aminated monoclinic HfO2(001), with 3.8 bridging NH2 and 3.8 bridging OH per nm², O atom (in C7H5CoO2; bonded to C, and to 2 Hf of the surface) of reacted CoCp(CO)2 (turned into C7H7CoNO2 (with NH2 from the slab, on Hf)), coverage 0.95 per nm² / r²SCAN+rVV10 (remark: the surface is metastable, as it has a lower form; other products may be lower) / r(O-C): 1.31 Å / shortest O(adsorbate)–Hf(surface) bond length: 2.20 Å / distance from O to the farthest surface Hf atom bonded to it: 2.27 Å / height above the topmost non-hydrogen atom of the adsorbate-free surface: -0.1 Å
wurtzite GaN in P63mc, S on N's site next to a vacancy of Ga, net spin 3 μB at charge +1 and 2 μB at charge 0, in a metastable form at charge 0 / DD-r²SCAN + one-dimensional multiphonon theory with HSE06 coupling (remark: the spin is unsure; from an extrapolated curve; such values missed their lab check badly, and real capture can be far faster) / direct non-radiative multiphonon capture cross-section for holes at room temperature, defect initially in charge state 0: 1.2e-17 cm²
a shorted capacitor of polar (Pca21) Hf0.5Zr0.5O2 (111) between Ir(111) electrodes, 6 cation planes thick, ordered alloy, fcc Ir strained to fit the film, abrupt single-domain model, polarization counted from cubic fluorite, with 1 O removed for each outermost cation at its top interface, at the top electrode / LDA on r²SCAN+rVV10 geometries (remark: the same calculation in r2SCAN+rVV10 missed its lab check; includes any change in the interface's bonding) / ferroelectric modulation of the electron barrier height (polarisation away from minus towards the electrode): 0.25 eV
gaseous SiI(OMe)2, name: iododimethoxosilicon / binary-encounter-Bethe (BEB) theory on G0W0 levels//ωB97X-D3(BJ) (remark: not checked against measurements) / total electron-impact ionization cross section Q_ion(10 eV): 0.263 Å² / total electron-impact ionization cross section Q_ion(12 eV): 1.38 Å² / total electron-impact ionization cross section Q_ion(15 eV): 3.63 Å² / total electron-impact ionization cross section Q_ion(20 eV): 7.51 Å² / total electron-impact ionization cross section Q_ion(30 eV): 13.0 Å² / total electron-impact ionization cross section Q_ion(50 eV): 17.1 Å²
TiN(001)/monoclinic ZrO2(010)/TiN(001) capacitor with excess oxygen (5.5 atoms/nm²), Ti atom (bonded to 2 O at 1.92 to 2.06 Å, 4 N at 2.01 to 2.64 Å and 1 C at 2.08 Å; bonded to the added C; 0.4 Å outside the electrode's outer plane) at C on N's site (in the electrode's outer plane) in a stack / PBEsol ΔSCF on r²SCAN geometries (remark: atoms' shifts narrowly missed their lab check; one small model of the interface) / Ti 2p3/2 XPS peak position in binding energy (EF = 0, calibrated to one measured peak): 456.50 eV / ΔEB(Ti 2p) relative to the electrode-interior average without the defect: 1.02 eV / initial-state Ti 2p CLS vs. the mean electrode-interior line without the defect: 0.70 eV / final-state (FS) part of the titanium 2p photoemission shift from the average line inside the electrode before the defect is introduced: 0.32 eV
interstitial carbon near the interfaces of SiO2 with the two polar faces of 4H-SiC (model 3), 3.6 Å into the 4H-SiC from interface 2, the C face, (000-1), of 4H-SiC against SiO2, bonded to 1 C + 3 Si at charge +2, bonded to 1 C + 3 Si at charge -2 / TASK (remark: one site in one model; includes a wider rearrangement of the stack; not converged with the cell's size; its depth differs with its charge; the same calculation in HSE06 missed its lab check) / effective correlation energy U (negative for negative-U behavior), charge state -1: 0.71 eV
one additional H atom incorporated in an amorphous W2C matrix, averaged over cells / r2SCAN (remark: not checked against measurements; a learned potential made the glass) / zero-point correction to the solution energy at the most stable site from H2 gas: 0.06 eV / ΔZPE of the permeation activation energy, from gas-phase H2: 0.07 eV / zero-point correction to the activation energy of diffusion: 0.01 eV
diamond cubic Si in Fd-3m, interstitial Ti, charge 0, spin 1, about C3v symmetry, nucleus: Si with 4 Si at 2.35 to 2.42 Å and 1 Ti at 2.75 Å, 2.75 Å from the atom with the most spin, mean of 3 alike / DD-PBE0 on HSE06 geometries (remark: the ground state is unsure; the isotropic part lacks core polarization) / isotropic ²⁹Si hyperfine parameter A_iso: -0.27 MHz / b(²⁹Si) (A∥ = a + 2b): -4.95 MHz
gas-phase reaction TiCl3(OMe) → TiCl2(OMe) + Cl / a collision-limit estimate on ωB97M-V//PBE0-D3(BJ) (remark: not checked against measurements) / log10 of the upper limit to the high-pressure-limit rate constant (s⁻¹) at 200 °C: -23.1 / log10 of the upper limit to the high-pressure-limit rate constant (s⁻¹) at 300 °C: -16.0 / log10 of the upper limit to the high-pressure-limit rate constant (s⁻¹) at 400 °C: -11.1
tantalum disilicide (TaSi2) in P6_222, interstitial S (S_i) diffusion, in its equilibrium configuration S kicks out a host Si atom and occupies its site / r2SCAN (remark: not checked against measurements; reaching this path from the most stable site may cost more) / migration barrier for 3D diffusion without ZPE correction: 0.81 eV / activation barrier for 3D migration including zero-point vibrational energy: 0.81 eV
tetragonal germanium(IV) oxide, N at the O position paired with interstitial H (N_O–H_i), charge 0, Cs symmetry, local vibrational mode: the highest of 3, mainly a stretch of N-H / r2SCAN / Δω_harm (H→D at the defect): -923.1 cm^-1 / harmonic isotopic frequency ratio ω_H/ωD (D substituted for the H atom of the defect): 1.371 / Δω_harm (¹⁴N → ¹⁵N at the defect N): -7.0 cm^-1
amorphous mixed oxide of indium, gallium and zinc in the atomic proportions 1:3:6, Zn atom (bonded to 4 O at 1.96 to 1.99 Å), defect-free, melt-quenched sample 6 / LAK on r²SCAN geometries (remark: such values missed their lab check; a learned potential made the glass) / zinc-67 quadrupolar coupling C_Q: 23.6 MHz
Ta(NH3)Cp(CO)4 adsorbed on N-terminated ε-TaN(10-11) / rev-vdW-DF2 / r_max(C–O), adsorbate-internal bonds: 1.42 Å / adsorbate Ta–N bond length: 2.28 Å
amorphous mixed oxide of indium, gallium and zinc in the atomic proportions 1:1:4, O atom (bonded to 2 In and 2 Zn; 3.42 Å from the defect) at an O vacancy holding one H (charge +1; as H on metal; the missing O was bonded to 1 In, 1 Ga and 2 Zn; nearest metals Ga at 1.8 Å, Zn at 2.0 Å, In at 2.5 Å, Zn at 2.6 Å and Ga at 3.2 Å) / HSE06 on r²SCAN geometries (remark: such values missed their lab check; a learned potential made the glass) / C_Q (e²qQ/h) of ¹⁷O: 3.31 MHz
hafnium(IV) carbide (HfC) in Fm-3m, interstitial Nb (Nb_i) / r2SCAN / net Bader charge of niobium: 1.19 e / Nb magnetic moment: 0 Bohr magnetons / relaxation volume ΔV_rel: 28.3 Å^3 / shortest niobium-carbon distance: 2.02 Å / shortest niobium-hafnium distance: 2.47 Å
elementary step Si3H8* → SiH3SiH2SiH2* + H* on the Si termination of Mo3Si(110) at 14.8 nm⁻² F precoverage, 1.35 nm² surface supercell / RPBE//rev-vdW-DF2 (remark: the surface itself rearranges; the layer rearranges into a lower form than its reference; it may split as it lands; the layer has a lower arrangement that the search missed; counts from the reactant's rearranged layer; the top may be too high, as its layer is in a higher form than the reactant's; may include a further rebuilding of the surface; the reactant is unbound in this method, so this means little) / forward activation barrier from the adsorbed reactant: 1.30 eV
adsorbate-free Rh (111) facet, Si atom (in a molecule with no bond to the surface; bonded to 3 H and N) of intact adsorbed SiH3(NiPr2), areal coverage of 1.01 per square nanometer / r²SCAN ΔSCF on r²SCAN+rVV10 geometries (remark: not checked against measurements; at best metastable, as a reacted form is lower; the hole is probably overscreened in this small cell; a charge-transfer final state, so the main line may lie higher) / Si 2p3/2 CLS (reference: Si bonded to 3 H and N in SiH3(NiPr2) gas, WF of the adsorbate-free surface added): -0.21 eV / final-state (screening) part of the Si 2p3/2 shift (relative to Si bonded to 3 H and N in gaseous SiH3(NiPr2), after adding the adsorbate-free surface's work function): -1.02 eV
α-cristobalite SiO2(101) with a single-silanol surface concentration of 4.9 × 10¹⁴ cm⁻², reaction OH* + NH3 → NH2* + H2O (surface group's replacement), 1.63 nm² surface cell / r²SCAN+rVV10 (remark: charges from the smooth valence density) / net Bader charge of the reacting Si at the TS: 3.21 e / net Bader charge of the reacting O at the TS: -1.33 e / net Bader charge of the reacting N at the TS: -1.59 e / net Bader charge of the reacting H at the TS: 0.58 e
solution-phase oxidation by HO2⁻ of the Si–Si linkage in SiF3–SiH2F (a cluster mimicking silicon, with water as solvent), reactants plus 3 explicit H2O, etchant conc. 1 M, multistep oxidative route / ωB97M-V/C-PCM//B3LYP-D4 (remark: this method missed its lab check) / Gibbs energy of activation at 25 °C taken as the largest increase from the reactants or any preceding minimum: 46.8 kJ/mol / log10 of the per-bond transition state theory rate in s⁻¹ at 25 °C in 1 M etchant: 4.6
OH-terminated β-Ga2O3(010) with 5.8 terminal and 5.8 bridging hydroxyls per nm², O atom (bonded to H and C; donating an H bond to O) of intact adsorbed HCOOH, areal coverage of 0.73 per square nanometer / r²SCAN ΔSCF on r²SCAN+rVV10 geometries (remark: not checked against measurements; partly dissociated, with a bond stretched by over 18%; at best metastable, as a reacted form is lower) / binding-energy shift ΔEb of the O 1s photoemission peak, taking O attached to both H and C in gas-phase HCOOH as zero: -2.47 eV / ΔEIS(O 1s) relative to O bonded to H and C in gaseous HCOOH: -0.57 eV / O 1s final-state shift referenced to the O bonded to C and H in HCOOH(g): -1.90 eV
bilayer of α-In2Se3-type Al2Se3 (fourfold side down) sliding from AbBcA BcCaB to AbBcA CaAbC stacking, stacking sequence read from the bottom up, capital letters denote anions / rev-vdW-DF2 (remark: not checked against measurements; rough, as the gap is nearly or fully closed; sensitive to the choice of valence shells) / interlayer binding energy (in AbBcA BcCaB stacking): 17.15 meV/Å² / peak interlayer shear stress (out of AbBcA BcCaB stacking): 324 MPa
Ir(111) (clean surface), ordered monolayer of the phosphonic acid C6H7O3P (R-PO(OH)2 → RPO3H* + ½ H2, R = phenyl), molecular coverage 4.49 nm⁻², 2 per periodic cell / optB88-vdW on rev-vdW-DF2 geometries (remark: this kind of calculation missed its lab check; such changes were mostly too negative; noisy by about 0.05 eV) / work-function modification Δϕ due to the coating: -2.50 eV
zircon-type ZrSiO4, interstitial H (H_i), total magnetic moment 0 μB for q = +1 and 1 μB for q = 0 / HSE06 (remark: one charge is never the lowest (negative U)) / ΔQ (+1/0): 1.37 amu^½ Å / largest single-atom relaxation between charge states +1 and 0: 0.10 Å
gas-phase ion-pair formation e⁻ + As(NH2)(OtBu)2 → As(NH2)(OtBu)⁺ + OtBu⁻ + e⁻ / ωB97M-V//ωB97X-D3(BJ) (remark: not checked against measurements) / thermochemical threshold at 0 K: 7.79 eV